Computed values

formula & system & method & electron affinity [eV] \\
\hline
chalcopyrite silver gallium diselenide(110) & 4.3 Å thick film & PBEsol+D3(BJ) & 3.9 \\